RPBE//r2SCAN+rVV10 run on LaCl3(10-10), reaction LaH* + Cl* + H2(g) → LaH2* + HCl(g) at a top La atom (originally bonded to 8 Cl), 1.96 nm² cell (remark: not checked against measurements) finished: reaction energy for uptake of the ligand = 1.67 eV
HSE06 run on GaAs (gallium(III) arsenide), Ga–Si defect pair (GaAs–SiAs), in its lowest form at each charge (remark: the spin is unsure) finished: relaxation volume of the defect with charge +1, electron chemical potential at the VBM = 9.6 Å3, relaxation volume at charge +1, Fermi level at the bottom of the conduction band = 28.4 Å3, biaxial strain coefficient of the defect formation energy ((001) plane, tensile positive), lowest value over all orientations, charge state +1, Fermi energy at the valence-band edge = -63 meV/%, biaxial strain coefficient of the defect formation energy ((001) plane, tensile positive), highest value over all orientations, charge state +1, Fermi energy at the valence-band edge = -24 meV/%, strain derivative of the defect formation energy for uniaxial stress along [110] (tensile strain positive), charge state +1, EF at the VBM, minimum over defect orientations = -40 meV/%, formation energy change per unit tensile strain under [110] uniaxial stress, highest value over orientations, q = +1, EF at the valence band maximum = 14 meV/%
RPBE on r2SCAN geometries run on monoclinic HfO2(-111) after fluorination to a coverage of 18.3 F/nm², one impact of a neutral 25 eV Ar atom, incident at 75° from the normal, on a line that passes 0.66 Å from F 1.8 Å above the top and 1.29 Å from F 1.0 Å above the top, slab at 0 K (remark: not checked against measurements; one trajectory, not a mean; too near zero to tell its sign) finished: ΔE from the pre-impact slab and free projectile to the relaxed slab and everything that left it, at rest = -0.14 eV
PBEsol on HSE06 geometries run on wurtzite ZnO (P63mc), Mo on Zn's site, charge +3, spin 1/2, about Cs symmetry, nucleus: Zn with 4 O at 1.90 to 2.20 Å, 3.12 Å from the atom with the most spin, mean of 2 alike (remark: the isotropic part lacks core polarization) finished: isotropic hyperfine coupling constant of ⁶⁷Zn = 23.2 MHz, axial component (A∥ − A_iso)/2 of the ⁶⁷Zn hyperfine tensor = 0.44 MHz
optB88-vdW//rev-vdW-DF2 run on TaF/Si-terminated TaSi2(10-12) with an Cl precoverage of 3.9 nm⁻², 1.53 nm² cell (remark: the same calculation in rev-vdW-DF2 missed its lab check on clean surfaces) finished: formation energy relative to Ta(s), HF(g) and H2(g) = -1.61 eV, ΔE_ads relative to the clean surface (positive = weaker adsorption) = 0.04 eV
r2SCAN+rVV10 on r2SCAN geometries run on extra Ta atom in FSG dielectric (SiOF) (7% F), charge +1, Fermi level at mid-gap, mean over cells' lowest sites (remark: not checked against measurements; the glass is a bond-switching model) finished: solution energy with respect to elemental bulk Ta = 3.74 eV, solution energy relative to a free Ta atom = -4.56 eV
PBE0-D3(BJ)//ωB97X-D3(BJ) run on product complex of the gas-phase abstraction Ti(CH3CH(CH3)O)4 + OH → Ti(CH3CH(CH3)O)3(CH3C(CH3)O) + H2O, doublet (remark: not checked against measurements) finished: relative enthalpy at 298 K (vs. separated reactants) = -145.9 kJ/mol
r2SCAN+rVV10 run on bare MgO (100) substrate, surface O atom (bonded to 5 Mg, and to Si of the adsorbate; 0.1 Å above the adsorbate-free surface's top heavy atom) beside intact adsorbed SiH2(NEt2)2, coverage 0.57 per nm² finished: d_min(O–Mg) = 2.19 Å, distance from O to its farthest bonded Mg neighbor = 2.27 Å, r(O_surf–Si_ads) = 1.73 Å